Simulation summary

Compound & Space group & measured & Functional & ΔE$_f$ [eV atom⁻¹] \\
\hline
Cu$_2$NiSr$_8$ & #12 & - & r²SCAN+rVV10 & 0.07 \\
AlAgCs$_2$Sb$_2$ & #72 & - & r²SCAN+rVV10 & -0.46 \\
Cm3Ta2N6 & I4/mmm & - & DFT (r2SCAN) & -1.50 \\
C4H10Co2Cs2O12P4 & P21/c & - & r²SCAN+rVV10 & -1.35 \\
Ni2Pt8Ge & C2/m & - & DFT (r2SCAN) & -0.11 \\
Na2TlCl3 & Pmc21 & - & r²SCAN+rVV10 & -1.78 \\
In$_2$Au$_8$Sb & #2 & - & DFT (r2SCAN) & -0.06 \\
FeTiP & #189 & - & DFT (r2SCAN) & -1.00 \\
C$_{18}$H$_{10}$F$_2$N$_2$O & #2 & - & r²SCAN+rVV10 & -0.12 \\
K2TlTe2 & Ibam & - & r²SCAN+rVV10 & -0.82 \\
Pd$_{12}$Mg$_3$Y & #123 & - & DFT (r2SCAN) & -0.56 \\
LaMn$_4$O$_{10}$B$_3$ & #8 & - & r²SCAN+U & -2.57 \\
RaTiP$_2$O$_8$ & #12 & - & DFT (r2SCAN) & -2.96 \\
FeCaSiO$_5$ & #15 & - & r²SCAN+U & -2.57 \\
PtAg$_3$Cl$_6$F$_2$ & #12 & - & DFT (r2SCAN) & -0.80 \\
La3Ir4P4 & Immm & - & DFT (r2SCAN) & -1.24 \\
C$_{12}$H$_{20}$O$_5$ & #5 & - & r²SCAN+rVV10 & -0.36 \\
Cu$_4$KF$_8$ & #12 & - & DFT (r2SCAN) & -1.89 \\
OsTh$_6$Cl$_{15}$ & #229 & - & r²SCAN+rVV10 & -2.25 \\
K$_2$S$_2$O$_5$ & #11 & formation enthalpy = -1517.5 kJ/mol (K0_1 type, 298 K) & DFT (r2SCAN) & -1.69 \\
B$_2$P$_2$N$_2$Br$_4$Cl$_6$ & #64 & - & r²SCAN+rVV10 & -0.79 \\
Au$_3$Pd$_{12}$V & #123 & - & DFT (r2SCAN) & -0.13 \\
CdCe & #123 & - & DFT (r2SCAN) & -0.26 \\
Zn$_2$MgSr$_2$ & #15 & - & DFT (r2SCAN) & -0.18 \\
In$_3$BF$_6$ & #63 & - & r²SCAN+rVV10 & -2.33 \\
Cr$_2$Cu$_5$O$_{10}$ & #2 & - & r²SCAN+U & -1.16 \\
Ag4(SeO4)I2 & Pna21 & - & DFT (r2SCAN) & -0.45 \\
C$_8$H$_{14}$B$_2$F$_8$N$_2$ & #14 & - & r²SCAN+rVV10 & -1.02 \\
InSc$_6$P$_2$S$_3$ & #12 & - & DFT (r2SCAN) & -1.66 \\
BiCa$_4$SbI$_2$ & #10 & - & r²SCAN+rVV10 & -1.42 \\
Ga$_3$Pd$_4$MgCa$_2$ & #115 & - & DFT (r2SCAN) & -0.75 \\
ZrSc$_2$Rb$_2$S$_6$ & #12 & - & r²SCAN+rVV10 & -2.01 \\